Simulation summary

[r2SCAN] chromium gallium germanide CrGa4Ge (No. 123): formation energy per atom = 0.21 eV/atom
[G₀W₀@r2SCAN (with r2SCAN's spin-orbit coupling added)] Ga2TeSe2 (No. 9): theoretical G0W0+SOC direct band gap = 1.53 eV, theoretical ΔEg (direct minus fundamental, SOC-corrected G0W0) = 0.00 eV
[r2SCAN+rVV10] NbSeO4 (No. 2): theoretical density = 4.37 g/cm3, decomposition energy (negative if stable) = 55 meV/atom, atomization energy per atom = 5.42 eV/atom
[r2SCAN+rVV10] calcium manganese titanium nitride CaMnTiN3 (No. 62): theoretical density = 4.73 g/cm3, decomposition energy (negative if stable) = -4 meV/atom, atomization energy per atom = 5.52 eV/atom, N(EF) = 0.10 per eV per atom
[r2SCAN] sodium osmium fluoride Na2OsF7 (No. 1) (remark: the magnetic order is undecided): magnetic moment per atom = 0.00 μB/atom
[r2SCAN] Ta-Fe-Rh compound TaFe2Rh (No. 225): magnetic moment per atom = 1.35 μB/atom
[r2SCAN+rVV10] Li-Hg-Bi compound LiHgBi (No. 216): magnetic moment per atom = 0.00 μB/atom
[r2SCAN+rVV10] AgCu2AsS4 (No. 31): compression modulus = 77 GPa